LaAuIn5 (P4/mmm)
functional: r²SCAN
mean atomic volume: 25.6 A^3/atom

Ca2IrGa3 (P63/mmc), 193Ir Mössbauer spectrum
functional: r²SCAN
isomeric shift of iridium referred to Ir metal: 0.05 mm/s

alpha-Mn2V2O7 (P-1)
functional: r²SCAN+U
E_f: -2.33 eV atom⁻¹

tetragonal CuHg2BS4 (I-4)
functional: r²SCAN
shear modulus G: 29.7 GPa
Young's modulus: 79.4 GPa
negative ratio of transverse to axial strain: 0.34
density: 6.52 g/cc
B: 80.5 GPa
universal anisotropy: 0.67

tetragonal Cs3BiBr6 (cesium hexabromobismuthate(III)) (P4_2/m)
functional: r²SCAN + SOC
SOC-induced valence-band spin splitting: 0.00 meV
valence-band spin-splitting coefficient α: 0.00 eV Å
spin splitting of the conduction band: 0.00 meV
conduction-band spin-splitting coefficient α: 0.00 eV Å

tetragonal CsSmSe4 (P4/nbm)
functional: r²SCAN+rVV10 shifted to the HSE06 gap
n(0): 2.55
ion-clamped dielectric constant: 6.49
refractive index n (λ = 589 nm): 2.82
static electronic birefringence: 0.457
birefringence Δn at 589 nm: 0.639
direct optical absorption onset E_onset at 1 μm⁻¹: 2.35 eV

CeHo2TmN4 (P2/m)
functional: r²SCAN
remark: 4f levels left out
computed band-gap energy: 0.00 eV

monoclinic Sc3Ni2Ge4 (C2/m)
functional: r²SCAN
mean atoms-in-molecules (AIM) basin volume for Sc: 11.4 Å^3
mean atoms-in-molecules (AIM) basin volume for Ni: 14.1 Å^3
mean atoms-in-molecules (AIM) basin volume for Ge: 21.6 Å^3